Simulation summary

single I atom bound to the Ir(111) slab already carrying 1.9 C2H5C5H4 fragments per nm², 1.61 nm² cell | r2SCAN+rVV10//rev-vdW-DF2 (remark: the same calculation in rev-vdW-DF2 missed its lab check on clean surfaces; the clean surface's cell may differ in width) | ΔΔE_ads vs. clean surface (positive = weaker binding): 0.27 eV